First-principles data

m-ZrO2, Zr-site Ti (TiZr), charge -1, spin 1/2, about C1 symmetry, nucleus: Zr with 7 O at 2.08 to 2.27 Å, 3.45 Å from the atom with the most spin by DD-PBE0 on HSE06 geometries (remark: not checked against measurements) -> ⁹¹Zr quadrupole coupling constant CQ -18.4 MHz